CrTaNbN<sub>3</sub> (space group P3m1, No. 156) by HSE06 → calculated E<sub>gap</sub> 0.00 eV
K<sub>2</sub>SiAsP (space group Ima2, No. 46), -2.4% uniaxial strain along [001] by r²SCAN50 → calculated E<sub>gap</sub> 4.06 eV
Cd<sub>2</sub>PbS<sub>3</sub> (space group P-3m1, No. 164) by B3PW91 → calculated E<sub>gap</sub> 1.69 eV
Mg<sub>2</sub>GeSe<sub>4</sub> (space group Fd-3m, No. 227), +0.75% biaxial strain in the (001) plane by HSE06 → calculated E<sub>gap</sub> 0.19 eV; vs experiment: unstrained Mg2GeSe4 (orthorhombic, Pnma): band gap 2.02 eV (single crystal)